Computed values

Formula	Space group	Theory	Result	observed
orthorhombic Al3 Ga1 Sc1	No. 65	r²SCAN	density 3.86 g/cc; cohesive energy E_c 3.89 eV atom⁻¹; density of states at the Fermi level 0.286 per eV per atom	-
tetragonal Cu1 P1 S3	No. 136	r²SCAN	density 3.00 g/cc; formation energy with respect to competing phases -7 meV/atom; cohesive energy E_c 3.54 eV atom⁻¹	-
cubic cesium germanium tribromide	No. 221	r²SCAN	density 4.34 g/cc; formation energy with respect to competing phases 21 meV/atom; cohesive energy E_c 2.93 eV atom⁻¹	-
tetragonal zirconium silicon telluride	No. 129	r²SCAN	density 5.87 g/cc; formation energy with respect to competing phases -37 meV/atom; cohesive energy E_c 5.11 eV atom⁻¹; density of states at the Fermi level 0.23 per eV per atom	density = 6.309 g/cm³ (tetragonal, X-ray density from lattice parameters)
trigonal MgMo2CH4	No. 164	r²SCAN	density 5.92 g/cc; formation energy with respect to competing phases 299 meV/atom; cohesive energy E_c 3.65 eV atom⁻¹; density of states at the Fermi level 0.43 per eV per atom	-
monoclinic As4 Ga2 Sr3	No. 15	r2SCAN+rVV10	density 4.85 g/cc; formation energy with respect to competing phases -7 meV/atom; cohesive energy E_c 3.74 eV atom⁻¹	density = 4.847 g/cm³ (single crystal, 200 K, calculated from X-ray cell)
orthorhombic Br2 F2 Ir1	No. 65	rev-vdW-DF2	density 7.19 g/cc; formation energy with respect to competing phases -58 meV/atom; density of states at the Fermi level 0.54 per eV per atom	-
tetragonal lithium gallium oxide	No. 122	r²SCAN	density 4.21 g/cc; formation energy with respect to competing phases 17 meV/atom; cohesive energy E_c 4.72 eV atom⁻¹	LiGaO2 (orthorhombic, class 2mm, Pna21): density = 4.19 g/cm³
LiLaS2	R-3m	r2SCAN+rVV10	density 3.81 g/cc; formation energy with respect to competing phases 68 meV/atom; cohesive energy E_c 5.09 eV atom⁻¹	-
Ba3CTe	P4/mbm	r2SCAN+rVV10	density 5.21 g/cc; formation energy with respect to competing phases 386 meV/atom; cohesive energy E_c 3.88 eV atom⁻¹; density of states at the Fermi level 0.64 per eV per atom	-
pseudowollastonite (CaSiO3)	C2/c	r²SCAN	density 2.92 g/cc; formation energy with respect to competing phases 17 meV/atom; cohesive energy E_c 6.31 eV atom⁻¹	CaSiO3 (wollastonite, P-1): density = 2.922 g/cm³ (natural mineral, about 3% of Ca replaced by Fe, Mn, Mg, Na)
PbFCl-type strontium fluorobromide	-	r2SCAN+rVV10	density 4.81 g/cc; formation energy with respect to competing phases -76 meV/atom; cohesive energy E_c 4.87 eV atom⁻¹	-
tetragonal Ir2 P1 Si1 Sr1	No. 107	PBEsol	density 10.38 g/cc; density of states at the Fermi level 0.29 per eV per atom	-
Cs4SnSbF3	P3m1	rev-vdW-DF2	density 4.82 g/cc; formation energy with respect to competing phases 10 meV/atom	-
orthorhombic Cd1 Na2 Sb2 Yb1	No. 26	r2SCAN+rVV10	density 5.89 g/cc; formation energy with respect to competing phases -14 meV/atom; cohesive energy E_c 2.62 eV atom⁻¹	-
cubic C1 Ru3 Zr1	No. 221	PBE	density 9.87 g/cc; formation energy with respect to competing phases 8 meV/atom; cohesive energy E_c 7.20 eV atom⁻¹; density of states at the Fermi level 0.30 per eV per atom	-